DFT results

Co(0001) (clean surface), surface Co atom (bonded to 9 Co, and to Al of the adsorbate; level with the adsorbate-free surface's top heavy atom; one of 3 alike) beside reacted AlMe2Cl (split into CH3Al (on Co), CH3 (on Co) and Cl (on Co)), adsorbate coverage of 1.19 per nm² by r²SCAN+rVV10 (remark: other products may be lower) -> minimum bond distance r_min(Co–Co) 2.39 Å, longest Co–Co bond length 2.51 Å, Co(surface)-Al(adsorbate) bond distance 2.41 Å